| Compound | Case | Method | Remark | Result |
|---|---|---|---|---|
| Ge on Si's site near the interface of HfO2/SiO2 on Si(001) | 1.2 Å into the amorphous SiO2 from interface 2, the first interface of SiO2 with HfO2, at a site bonded to 4 O | HISS | one site in one model; includes a wider rearrangement of the stack; the same calculation in HSE06 missed its lab check | 0/-2 trap level above the silicon valence band edge 1.00 eV |
| interstitial oxygen near the interface between SiO2 and Si(110) | Δz = 1.2 Å into Si from interface 2, 2 Si bonded in the 0 state, 2 Si in the -2 state | TASK | one site in one model; one charge is only metastable; its rebonding leaves an atom further out short of a bond; the same calculation in HSE06 missed its lab check | 0/-2 trap level above the silicon valence band edge 2.43 eV |
| near-interface O vacancy in Al2O3/Si(001) | d = 1.0 Å into a-Al2O3 from the lower Si(001) interface (interface 2), site bonded to 2×Al + 1×Si | HISS | one site in one model; one charge is only metastable; a nearby site is lower; a lower state of another sort isn't counted; a lower structure may be missing; the same calculation in HSE06 missed its lab check | +2/0 trap level above the silicon valence band edge -0.26 eV |
| interstitial potassium near the interface between Si4O5N2 and Si(001) | 0.3 Å into the Si from interface 2, bonded to 1 H + 2 N + 6 O at charge +1, bonded to 1 H + 2 N + 2 O + 2 Si at charge -1 | DFT-HSE06 | one site in one model; one charge is only metastable; includes a wider rearrangement of the stack; its depth differs with its charge; this method missed its lab check | +1/0 trap level above the silicon valence band edge 3.19 eV; trap level depth Ec − Et for the +1/0 transition, relative to Ec of silicon -2.07 eV; (+1/0) charge transition level above the a-Si4O5N2 VBM 5.41 eV; (+1/0) charge transition level below the CBM of amorphous Si4O5N2 0.60 eV; +1/-1 trap level above the silicon valence band edge 2.14 eV; trap level depth Ec − Et for the +1/-1 transition, relative to Ec of silicon -1.02 eV |
| interstitial O near the interface of Hf0.5Zr0.5O2/SiO2 on Si(001) | 1.9 Å into the amorphous Hf0.5Zr0.5O2 from interface 2, the first interface of SiO2 with Hf0.5Zr0.5O2, bonded to 2 Hf + 1 O at charge 0, bonded to 2 Hf + 1 Zr at charge -2 | DFT-HSE06 | one site in one model; one charge is only metastable; this method missed its lab check | 0/-2 trap level above the silicon valence band edge -1.30 eV; trap level depth Ec − Et for the 0/-2 transition, relative to Ec of silicon 2.43 eV; (0/-2) charge transition level above the a-SiO2 VBM 2.17 eV; (0/-2) charge transition level below the CBM of amorphous SiO2 5.30 eV; (0/-2) charge transition level above the a-Hf0.5Zr0.5O2 VBM 1.83 eV; (0/-2) charge transition level below the CBM of amorphous Hf0.5Zr0.5O2 3.48 eV |
| interstitial H near the interface of ZrO2/SiO2 on Si(001) | interface 2, first SiO2/ZrO2 contact, site 0.4 Å inside a-ZrO2, coordinated by 1 O at q = +1, by 2 Zr at q = -1 | HISS | one site in one model; one charge is only metastable; includes a wider rearrangement of the stack; the H stays a proton, with its electrons on the stack's own atoms; the same calculation in HSE06 missed its lab check | +1/0 trap level above the silicon valence band edge 1.96 eV |
| Si vacancy near the Si3N4/Si(111) interface | site bonded to 1 N + 3 Si, 0.7 Å into Si from interface 1 | TASK | one site in one model; a nearby site is lower; a lower state of another sort isn't counted; the defect moves or rebonds away from this site; includes a wider rearrangement of the stack; the same calculation in HSE06 missed its lab check | +1/0 trap level above the silicon valence band edge 0.04 eV |
| Si vacancy near the HfO2/Si(001) interface | 0.3 Å into the Si from interface 2, the lower (001) face of Si against HfO2, at a site bonded to 2 O + 2 Si | HISS | one site in one model; one charge is only metastable; the defect moves or rebonds away from this site; includes a wider rearrangement of the stack; the same calculation in HSE06 missed its lab check | +2/+1 trap level above the silicon valence band edge 1.45 eV; +1/0 trap level above the silicon valence band edge -0.85 eV |